First-principles data

Calculations on orthorhombic Ir2TaB4 in Immm (lattice fixed to that of TaCo2B4) with SCAN+rVV10 yield a density of states N(E) averaged over approximately EF ± 0.2 eV of 0.151 states/eV per atom.
With PBEsol, we obtain for tetragonal HfScP2 in P4/mmm a compression modulus of 130 GPa.
Calculations on rhombohedral IrLiTe2 in R-3m with r2SCAN yield a hole effective mass (harmonic mean over directions) of 0.698 m0.
Calculations on rhombohedral Ta3Sb2 in R-3m with LDA yield a theoretical electronic band gap of 0.0 eV.
Calculations on cubic Fe3Mn in Pm-3n with r2SCAN (remark: doubtful: the cell and its end members may not have kept one structure) yield a ΔH_mix from the Pm-3n end members Mn and Fe of -1.833 meV per atom.
With HSE06, we obtain for cubic SnLiCo2 in Fm-3m a Fermi velocity averaged over the Fermi surface of 7.618 10⁵ m/s, a ν (Hill average) of 0.245, a vL (polycrystal) of 5.669 km s⁻¹, a polycrystalline transverse sound velocity of 3.296 km s⁻¹ and a θD from elastic constants of 469.0 K.
With HSE06, we obtain for orthorhombic CdSrOTe in Cmc2_1 a volumetric mass density of 5.382 g/cm³, an average nearest-neighbor distance of 2.403 Å, a lattice parameter a of 4.307 Å, a cell length b of 14.75 Å, a unit cell dimension c of 6.675 Å and a mean separation ⟨d⟩ between cadmium and its 2 closest neighbors of 2.183 Å.
With HSEsol, we obtain for monoclinic ZnMg2C3N6 in C2/m (under an applied pressure of 16 GPa) a theoretical Eg^dir of 4.961 eV.
With HSE06, we obtain for monoclinic ordered ZnSiAs1.5P0.5 in C2 a theoretical electronic band gap of 1.8 eV.
Calculations on AuPdSn in P4/nmm with r²SCAN+SOC yield an enthalpy of formation of -0.3 eV per atom.
Calculations on orthorhombic InBPAs in Pmm2 with r2SCAN (remark: without LO-TO splitting) yield a highest optical phonon frequency at Γ of 772 cm-1.
With PET-OMat-S (machine-learned potential), we obtain for Hf3TaRh4 in Cm a volume of 17 Å³ per atom.
With HISS+SOC, we obtain for tetragonal SrLiSb in P4/nmm (remark: doubtful) an electron effective mass m* of 0.50 m0.
Calculations on rhombohedral SnCdAsSb in R3m with LDA yield an enthalpy of formation of 0.0 eV per atom.
Calculations on rhombohedral NiGaLa2O6 in R-3 with HSE06 yield a magnetization M of 0.1 μ_B/atom.
Calculations on Rb2Na2SeTe in P4mm (on the lattice of Cs2Na2SeTe) with PBEsol (remark: without LO-TO splitting) yield a highest optical phonon frequency at Γ of 177 cm-1.
With r2SCAN, we obtain for YSc2AlN4 in R3m an electron effective mass m* of 0.29 m0.
With WC, we obtain for orthorhombic InCd2PN4 in Pmn2_1 (remark: doubtful: the gap is so narrow that the bands may be inverted) a hole effective mass (harmonic mean over directions) of 1.010 m0.
Calculations on tetragonal NiPtCa2N in P4/mmm with HSE06 yield a density of states N(E) averaged over approximately EF ± 0.4 eV of 0.292 states/eV per atom.
With r2SCAN, we obtain for orthorhombic ordered TiSe0.5S0.5 in Imma a density of states N(E) averaged over approximately EF ± 0.2 eV of 0.711 states/eV per atom.
Calculations on rhombohedral ScNa2O6Cl in R-3 with PBEsol yield a volume of 10 Å³ per atom.
With r2SCAN, we obtain for monoclinic CuRhTi in C2/c a density of states N(E) averaged over approximately EF ± 0.2 eV of 0.446 states/eV per atom.
With r²SCAN+rVV10, we obtain for tetragonal ordered Sn0.8Ge0.2Te in I4 an electron effective mass m* of 0.18 m0.
With PBEsol, we obtain for cubic NdCd3 in Fm-3m (remark: not the ground state) a density of states N(E) averaged over approximately EF ± 0.4 eV of 1.708 states/eV per atom, a spin polarisation in the vicinity of the Fermi level of 80.07 % and a largest local spin magnetic moment μ_spin of 3.346 μB.
With r²SCAN+SOC, we obtain for cubic GaZnRhMg in F-43m a density of states N(E) averaged over approximately EF ± 0.2 eV of 0.360 states/eV per atom and a Fermi velocity averaged over the Fermi surface of 8.541 10⁵ m/s.
With TM, we obtain for hexagonal Lu2TeSeH2 in P-6m2 (1/1 SL) a hole effective mass (harmonic mean over directions) of 0.189 m0.
Calculations on Ba2InPO6 in Fm-3m with r2SCAN (remark: doubtful) yield a hole effective mass (harmonic mean over directions) of 1.314 m0.
With MS-B86bl, we obtain for tetragonal AlNi2Ti in I4/mmm a density of states N(E) averaged over approximately EF ± 0.4 eV of 0.739 states/eV per atom.
With PBEsol+SOC, we obtain for rhombohedral Zn3FeTa2 in R-3m (remark: not the ground state) a density of states N(E) averaged over approximately EF ± 0.4 eV of 0.879 states/eV per atom, a largest local spin magnetic moment μ_spin of 1.321 μB and a max. abs. orbital moment on a single atom of 0.051 μB.
Calculations on orthorhombic ordered Sc0.25Ga0.5Al0.25N in Cmmm (+3% (010) biaxial strain, out-of-plane dimension fixed) with evGW0@r²SCAN yield a theoretical electronic band gap of 1.0 eV.
Calculations on Li3Lu3ZnAg2 in P-6 with PBEsol yield an enthalpy of formation of -0.2 eV per atom.
With PBEsol, we obtain for chalcopyrite SnCdAs2 in I-42d (biaxial ε∥ = +0.8%, (110) plane) a volume of 28 Å³ per atom.